Simulation summary

LDA gives a sheet of Sn3GeO4 in P21 (1 layer) (remark: doubtful: it includes the strain energy of another functional's geometry) an E_form of -1.3 eV per atom.
GGA-PBEsol predicts that a neutral H interstitial in Al2AsSb in P-4m2 (32-atom cell) (remark: doubtful: the moment doesn't fit the electron count, so bands are partly filled on this k-mesh) has a net spin magnetisation per cell of 0.851 μ_B and a maximum local spin moment of 0.132 μ_B.
B3LYP gives a sheet of MnZnCl4 in C2/m (1 layer) a theoretical VBM–CBM gap of 4.5 eV.
GGA-PBEsol predicts that Na3HF2 in C2/m has a theoretical lowest direct band-gap energy E_dir of 4.100 eV.
PBEsol+D3 predicts that a (100)-oriented surface of monoclinic GaInO3 in #12 (12.7 Å thick) has an E_vac − E_VBM of 6.7 eV.
PBE+D3(BJ) gives TaHfSe3Te in #6 a mean density of states in a window of roughly ±0.4 eV centred on EF of 0.413 states/eV per atom.
r²SCAN gives TaCrN2 in P3m1 a mean density of states in a window of roughly ±0.4 eV centred on EF of 0.416 states/eV per atom, a spin polarization near the Fermi level of 3.50 % and a maximum local spin moment of 2.212 μ_B.
r²SCAN gives a (100)-oriented surface of CdKSb in #129 (19.2 Å thick) a surface energy of 0.4 J/m2.